- charge-compensated Y/Si co-doped polar orthorhombic ZrO2 (Pca2_1) with Y on 6.25% and Si on 3.12% of cation sites and vacancies on 1.56% of O sites, 0 GPa, Zr29Y2SiO63 quasirandom supercell, single configuration, single domain, 1-axis on the long axis, 3-axis on the polarization vector as defined from cubic fluorite: DFT-LDA (remark: not checked against measurements; functionals disagree widely) piezoelectric constant d33 -1.9 pm/V, piezoelectric constant d33,f of a clamped film (along c) -2.37 pm/V
- reduced-density amorphous InGaZnO4 (ρ = 5.53 g cm⁻³), O atom (bonded to 1 In and 2 Ga; 3.82 Å from the defect) at an O vacancy holding two H (charge 0; as two H on metals; the missing O was bonded to 1 Ga and 2 Zn; nearest metals Zn at 1.7 Å, Ga at 2.2 Å, Zn at 2.6 Å, Zn at 3.3 Å and Ga at 3.7 Å): r2SCAN meta-GGA (remark: such values missed their lab check; a learned potential made the glass; includes a lasting rearrangement of the glass) quadrupole coupling C_Q of ¹⁷O 5.06 MHz, field-gradient asymmetry η 0.52
- cubic titanium carbide TiC (Fm-3m), Au diffusion via vacancies, at a C lattice site with a paired C vacancy, rich limits bounded by the pure elements or by spontaneously forming vacancies, no competing compounds included: optB86b-vdW on r²SCAN geometries (remark: the same calculation in r2SCAN missed its lab check; diffusion in real samples may be far faster) activation energy of diffusion with equilibrium vacancies (Ti-rich) 3.01 eV, activation energy of diffusion with equilibrium vacancies (C-rich) 3.87 eV
- IrCp(CO)2 adsorbed on Ir(211): r²SCAN+rVV10//rev-vdW-DF2 (remark: the same calculation in rev-vdW-DF2 missed its lab check; a pose with a barely broken bond is lower; some starts fell apart, so it may be short-lived) adsorption energy (negative if bound) -5.51 eV, formation energy (against Ir(s), CH4(g), H2O(g) and H2(g)) 6.11 eV